Simulation summary

N$_2$ adsorbate on the clean (0001) surface of titanium (coverage 0.84 per nm², intact) was studied in r2SCAN+rVV10 (remark: the slab's magnetism is unchecked; the slab's magnetism is probably much exaggerated), where its change in surface work function due to the adsorbate equals 0.12 eV and its unsigned net spin moment of the adsorbate by Hirshfeld population analysis equals 0.01 μ_B.

Within rev-vdW-DF2//r2SCAN+rVV10, the reaction Mg(NMe2)* + Cl* → Mg vacancy + MgCl(NMe2)(g) at a top Mg atom (originally bonded to 5 Cl) on (10-14) MgCl$_2$ (1.56 nm² cell) (remark: not checked against measurements) is found to have an etch product desorption energy of 3.55 eV.

Within B2GP-PLYP-D3(BJ)//ωB97X-D3(BJ), the gas-phase dissociative electron attachment e⁻ + Nb(NtBu)F → NbF + NtBu⁻ (remark: not checked against measurements) is found to have a 0 K thermochemical threshold energy of 5.49 eV.

Within ωB97M-V//ωB97X-D3(BJ), the gas-phase dissociation SeI4 → SeI3 + I (remark: not checked against measurements) is found to have a dissociation energy at 0 K of 0.43 eV.

Within PBEsol, Ga2O3 (space group C2/m) (β-gallia-type structure, axes b < c < a, β = 104°, in tension along [101], other stresses relaxed) (remark: not checked against measurements) is found to have a critical engineering strain ε$_c$ at peak tensile stress of 11.3 %.

Within B3LYP-D4/C-PCM with no outer waters, aqueous [Ta(C4H5NO4)(OH)3] (distorted octahedral, singlet, ligand bound by 1 amine N and 2 carboxyl O; ligand, in any protonation state: L-aspartate) is found to have an O–H distance for the bond involving the most positive hydrogen atom of 0.969 Å, a zero-point energy of 366.6 kJ/mol and a number of atoms directly bonded to the tantalum atom of 6.

the gas-phase dissociative electron attachment e⁻ + BiBr2 → BiBr + Br⁻ was studied in PBE0-D3(BJ)//ωB97X-D3(BJ) (remark: not checked against measurements), where its 0 K thermochemical threshold energy equals -0.93 eV.

a Pca2_1 Hf$_{0.5}$Zr$_{0.5}$O$_2$ (100) slab in vacuum (6 cation layers) (polar axis c, Hf and Zr in alternate planes, bare) was studied in r2SCAN+rVV10 (remark: not checked against measurements), where its ⟨M–O⟩ bond length of 2-coordinated O at the positive polar (P⁺) termination equals 2.02 Å, its average Bader charge of 2-fold coordinated O on the positive polar surface equals -1.27 e, its ⟨M–O⟩ bond length of 3-coordinated O at the positive polar (P⁺) termination equals 2.08 Å, its average Bader charge of 3-fold coordinated O on the positive polar surface equals -1.31 e, its ⟨M–O⟩ bond length of 4-coordinated O at the positive polar (P⁺) termination equals 2.23 Å and its average Bader charge of 4-fold coordinated O on the positive polar surface equals -1.34 e.

An O atom (bonded to 2 Ga and 1 Zn at 1.79 to 2.24 Å) in amorphous In-Ga-Zn oxide (In:Ga:Zn = 1:3:2) (defect-free, quenched sample 3) was studied in r2SCAN with semicore states (remark: such values missed their lab check; a learned potential made the glass; the sign means little, as η is near 1), where its ¹⁷O QCC (C_Q) equals -5.57 MHz.

wurtzite-type Al$_{0.67}$Sc$_{0.33}$N with lanthanum substituted on 8.33% of the cation sites (stress-free, one quasi-random Al28Sc16La4N48 cell, single domain) was studied in r2SCAN (remark: not checked against measurements), where its second-order elastic constant C11 equals 254 GPa, its second-order elastic constant C12 equals 135 GPa, its second-order elastic constant C13 equals 118 GPa, its second-order elastic constant C33 equals 213 GPa and its second-order elastic constant C44 equals 81 GPa.

Within B2GP-PLYP-D3(BJ)//ωB97X-D3(BJ), the reaction SiH(OSiH$_3$)(g) → SiH(g) + SiH$_3$O(g) (remark: not checked against measurements) is found to have a dissociation energy at 0 K of 5.32 eV.

A Zn atom (bonded to 4 O; 3.36 Å from the defect) at interstitial H (charge -1; as H on metal; nearest metals Zn at 1.6 Å, In at 2.1 Å, Zn at 2.6 Å, Zn at 3.2 Å and Zn at 3.2 Å) in amorphous In-Zn oxide (In:Zn = 1:5) was studied in LAK on r2SCAN geometries (remark: such values missed their lab check; a learned potential made the glass; usually not the lowest form at this charge), where its ⁶⁷Zn C_Q equals -14.0 MHz.